Simulation summary

Within r2SCAN, Fe3 Rh1 [P4/mmm, tetragonal] is found to have an intraband plasma frequency of 5.41 eV, an rms electron group velocity at E<sub>F</sub> of 6.83 ×10⁵ m/s, a ρ<sub>0λ</sub> product of 13.6 ×10⁻¹⁶ Ω m², a lowest plasma frequency ω<sub>p</sub> of 5.32 eV, a largest intraband plasma frequency of 5.57 eV and a best-axis ρλ of 12.2 ×10⁻¹⁶ Ω m².
Mg2NiIr [P4/mmm] was studied in r2SCAN, where its intraband plasma frequency equals 4.96 eV, its rms electron group velocity at E<sub>F</sub> equals 6.02 ×10⁵ m/s, its ρ<sub>0λ</sub> product equals 13.0 ×10⁻¹⁶ Ω m², its lowest plasma frequency ω<sub>p</sub> equals 4.69 eV, its largest intraband plasma frequency equals 5.10 eV and its best-axis ρλ equals 12.9 ×10⁻¹⁶ Ω m².
Within r2SCAN, Co1 Ga5 Sc3 [Amm2, orthorhombic] is found to have an intraband plasma frequency of 1.63 eV, an rms electron group velocity at E<sub>F</sub> of 2.92 ×10⁵ m/s, a ρ<sub>0λ</sub> product of 58.0 ×10⁻¹⁶ Ω m², a lowest plasma frequency ω<sub>p</sub> of 1.35 eV, a largest intraband plasma frequency of 1.96 eV and a best-axis ρλ of 43.0 ×10⁻¹⁶ Ω m².
Within r2SCAN, Ca2 F1 N2 [C2/c, monoclinic] is found to have an intraband plasma frequency of 2.54 eV, an rms electron group velocity at E<sub>F</sub> of 3.96 ×10⁵ m/s, a ρ<sub>0λ</sub> product of 31.0 ×10⁻¹⁶ Ω m², a lowest plasma frequency ω<sub>p</sub> of 0.29 eV, a largest intraband plasma frequency of 3.63 eV and a best-axis ρλ of 17.6 ×10⁻¹⁶ Ω m².
Within r2SCAN, La2ScPt4Ge3 [P-4m2] is found to have an intraband plasma frequency of 3.35 eV, an rms electron group velocity at E<sub>F</sub> of 3.23 ×10⁵ m/s, a ρ<sub>0λ</sub> product of 16.5 ×10⁻¹⁶ Ω m², a lowest plasma frequency ω<sub>p</sub> of 2.78 eV, a largest intraband plasma frequency of 3.60 eV and a best-axis ρλ of 14.0 ×10⁻¹⁶ Ω m².
MnAu6Zn2 [C2/m] was studied in r2SCAN, where its intraband plasma frequency equals 5.40 eV, its rms electron group velocity at E<sub>F</sub> equals 8.44 ×10⁵ m/s, its ρ<sub>0λ</sub> product equals 14.9 ×10⁻¹⁶ Ω m², its lowest plasma frequency ω<sub>p</sub> equals 4.62 eV, its largest intraband plasma frequency equals 6.25 eV and its best-axis ρλ equals 11.4 ×10⁻¹⁶ Ω m².
Within r2SCAN, Zr4Co2Al5 [P2/m] is found to have an intraband plasma frequency of 2.44 eV, an rms electron group velocity at E<sub>F</sub> of 3.06 ×10⁵ m/s, a ρ<sub>0λ</sub> product of 26.8 ×10⁻¹⁶ Ω m², a lowest plasma frequency ω<sub>p</sub> of 1.92 eV, a largest intraband plasma frequency of 3.19 eV and a best-axis ρλ of 16.2 ×10⁻¹⁶ Ω m².
Mo8 Ta1 V2 [C2/m, monoclinic] was studied in r2SCAN, where its intraband plasma frequency equals 6.43 eV, its rms electron group velocity at E<sub>F</sub> equals 7.07 ×10⁵ m/s, its ρ<sub>0λ</sub> product equals 8.90 ×10⁻¹⁶ Ω m², its lowest plasma frequency ω<sub>p</sub> equals 6.03 eV, its largest intraband plasma frequency equals 6.65 eV and its best-axis ρλ equals 8.43 ×10⁻¹⁶ Ω m².
Pd3 Zr7 [P6<sub>3</sub>mc, hexagonal] was studied in r2SCAN, where its intraband plasma frequency equals 1.15 eV, its rms electron group velocity at E<sub>F</sub> equals 1.03 ×10⁵ m/s, its ρ<sub>0λ</sub> product equals 43.7 ×10⁻¹⁶ Ω m², its lowest plasma frequency ω<sub>p</sub> equals 1.10 eV, its largest intraband plasma frequency equals 1.25 eV and its best-axis ρλ equals 37.6 ×10⁻¹⁶ Ω m².
Within r2SCAN, Cu3 Hf2 Sc3 [Immm, orthorhombic] is found to have an intraband plasma frequency of 3.39 eV, an rms electron group velocity at E<sub>F</sub> of 2.88 ×10⁵ m/s, a ρ<sub>0λ</sub> product of 13.8 ×10⁻¹⁶ Ω m², a lowest plasma frequency ω<sub>p</sub> of 2.74 eV, a largest intraband plasma frequency of 3.99 eV and a best-axis ρλ of 11.5 ×10⁻¹⁶ Ω m².
Ca1 Mg4 [Immm, orthorhombic] was studied in r2SCAN, where its intraband plasma frequency equals 5.65 eV, its rms electron group velocity at E<sub>F</sub> equals 7.51 ×10⁵ m/s, its ρ<sub>0λ</sub> product equals 12.5 ×10⁻¹⁶ Ω m², its lowest plasma frequency ω<sub>p</sub> equals 4.65 eV, its largest intraband plasma frequency equals 6.39 eV and its best-axis ρλ equals 10.7 ×10⁻¹⁶ Ω m².
Within r2SCAN, SrCuSi [P63/mmc] is found to have an intraband plasma frequency of 4.88 eV, an rms electron group velocity at E<sub>F</sub> of 5.67 ×10⁵ m/s, a ρ<sub>0λ</sub> product of 15.0 ×10⁻¹⁶ Ω m², a lowest plasma frequency ω<sub>p</sub> of 1.02 eV, a largest intraband plasma frequency of 5.93 eV and a best-axis ρλ of 10.4 ×10⁻¹⁶ Ω m².